DFT results

According to DFT-LDA, the Sn$_{Sb}$ defect (site 4 of 5) in In$_2$Ga$_4$AsSb$_5$ in No. 6 (with 20% tin) has a density of electronic states g(E) within roughly 0.4 eV on either side of the Fermi level of 0.167 states/eV per atom.
At the DFT (r2SCAN) level, Si$_4$C$_3$Ge in No. 215 (remark: doubtful) shows a density of electronic states g(E) within roughly 0.4 eV on either side of the Fermi level of 0.089 states/eV per atom.